Simulation summary

According to DFT (r2SCAN), interstitial H near the interface of orthorhombic HfO2(100) on amorphous Al2O3 (6.3 Å into the orthorhombic HfO2 from interface 2, bonded to 1 O at charge +1, bonded to 2 Hf at charge -1) (remark: one site in one model; its depth differs with its charge; the same calculation in HSE06 missed its lab check) has a defect charge transition energy (+1/-1) above the valence band edge of orthorhombic HfO2 of 3.20 eV.
At the DFT (r2SCAN) level, an O vacancy near the interface of orthorhombic HfO2(100) on amorphous SiO2 (0.3 Å into the orthorhombic HfO2 from interface 2, at a site bonded to 2 Hf + 1 Si) (remark: one site in one model; the same calculation in HSE06 missed its lab check) shows a defect charge transition energy (0/-1) above the valence band edge of orthorhombic HfO2 of 4.34 eV and a defect charge transition energy (-1/-2) above the valence band edge of orthorhombic HfO2 of 4.71 eV.